formula & symmetry & theory & electron effective mass m* [m0] \\
\hline
Tl2SrCdCl6 & #148 & r2SCAN+rVV10 & 0.81 \\